TASK predicts that W_In + H near the a-Al2O3/bixbyite-In2O3(001) interface (6.6 Å deep in bixbyite-phase In2O3, relative to interface 1) (remark: one site in one model; a metastable level in HSE06; the passivant doesn't stay bonded at the defect; the same calculation in HSE06 missed its lab check) has a +2/+1 transition level above the VBM of bixbyite In2O3 of 1.94 eV.